First-principles data

Crystal, Symmetry, Case, Method, Remark, Result
Ti₂PtNiCu₂Al₂, P-4m2, -, PBEsol, -, volume per atom 13.4 Å³ per atom
In5As2Sb3, Imm2, -, PBEsol, -, bulk elastic modulus 47 GPa
Ba₂Ir₂Zn, Immm, -, PET-OMat-S (machine-learned potential), -, bulk elastic modulus 62 GPa
Ca₂SSe, P4/mmm, "under biaxial strain of +1.5% in the (001) plane, other dimensions fixed", HSE06, -, computed smallest direct gap 3.276 eV
Ta2NbAu6, R-3m, -, BEEF-vdW, -, volume per atom 17.8 Å³ per atom
LaScSb, I4/mmm, -, r²SCAN, -, E_f -1.02 eV/atom
NiAuCu₂, R3m, -, EAM (force field), -, bulk elastic modulus 128 GPa
Ag₃AsSe₄, P-43m, -0.8% equibiaxial strain in (111), PBEsol, -, "energy relative to the unstrained structure 0.712 meV/atom; average in-plane normal stress (+ tensile, − compressive) -0.575 GPa"
NiHf, P2₁/m, -, SevenNet-l3i5 (machine-learned potential), doubtful, lowest q = 0 optical phonon frequency ν_opt (minus sign if imaginary) 72.92 cm^-1
Zr₂Pd, C2/m, -, r2SCAN+SOC, doubtful: it includes the strain energy of another functional's geometry, E_f -0.50 eV/atom
LiRh2NiC, P4/mmm, -, r²SCAN, -, lowest q = 0 optical phonon frequency ν_opt (minus sign if imaginary) -88.45 cm^-1
AuCu₄In₂Sn, Pmm2, -, PET-OMAD-S (machine-learned potential), doubtful: the cell and its end members may not have kept one structure, ΔE_mix vs. Pmm2 AuCu₄Sn₃ and Pmm2 AuCu₄In₃ -6.974 meV/atom
Ba₂MgCd₃Ge₄, C222, +1% equibiaxial strain in (001), r²SCAN, without LO-TO splitting, highest phonon wavenumber at q = 0 (without LO–TO splitting) 235 cm^-1
HfTi₃, P4/mmm, -, r²SCAN, -, density 7.181 g/cm³; mean nearest-neighbour distance 2.974 Å; unit cell dimension a 4.210 Å; lattice constant c 4.203 Å; mean bond length between the Ti site and its 8 nearest neighbours 2.974 Å
In₂Al₂P₃As, R3m, -, HSE06, -, E_f -0.49 eV/atom
ScNb₂Si, P4/mmm, using the ScNb₂Al cell parameters, PBEsol, -, lowest q = 0 optical phonon frequency ν_opt (minus sign if imaginary) 126.1 cm^-1